Calculated properties

crystal & system & functional & remark & result \\
\hline
aqueous cleavage of the Ge-S bond of Ge(OH)3-SGeH3 (a cluster model of sulfur-passivated germanium) by HF & microsolvated by 3 extra waters, 1 mol/L etchant, associative route & ωB97M-V/C-PCM//B3LYP-D4 & this method missed its lab check & Gibbs free energy barrier at 25 °C (largest rise from the reactants or any preceding minimum) 63.6 kJ/mol; log10(k$_{Eyring}$/s⁻¹) per bond at 25 °C with 1 mol/L etchant 1.6 \\
diamond-cubic germanium & Te$_{Ge}$, electrically neutral & HSE06 (partly with r2SCAN force constants) + T-matrix and Boltzmann transport & the same calculation in r2SCAN missed its lab check; from a small supercell, whose images affect the defect strongly; the force constants are rough & κ$_L$ at 300 K with 1 × 10¹⁷ defects/cm³ 66.4 W/(m K); phonon thermal conductivity at 300 K and a defect density of 1 × 10¹⁸ cm⁻³ 65.6 W/(m K); lattice thermal conductivity at 300 K for a defect concentration of 1 × 10¹⁹ cm⁻³ 59.8 W/(m K); lattice thermal conductivity at 300 K for a defect concentration of 1 × 10²⁰ cm⁻³ 39.6 W/(m K); lattice thermal conductivity at 300 K for a defect concentration of 1 × 10²¹ cm⁻³ 15.6 W/(m K) \\
molybdenum on the silicon site near the a-SiO$_2$/1L-MoS$_2$ interface & 6.9 Å from interface 2 in a-SiO$_2$, coordinated by 4 O & HSE06+D3(BJ) & one site in one model; one charge is only metastable; includes a wider rearrangement of the stack; this method missed its lab check; includes rebonding & vertical -1→0 CTL above the VBM of 1L MoS$_2$ 0.50 eV; reorganization energy in the final charge state, q = -1 → 0 3.01 eV; total mass-weighted displacement, 0/-1 15.8 amu^½ Å \\
bare Mo(110) & band of the rock of CH3 bonded to N (the highest in wavenumber of 4 such; one mode per cell) at the reacting site after the step SiMe3(NMe2) → SiMe3* + NMe2*, 1.1 nm² cell & rev-vdW-DF2 & not checked against measurements; the product may have lower forms & infrared intensity I$_⊥$ (per cell, field perpendicular to the surface plane) 3.5 km/mol \\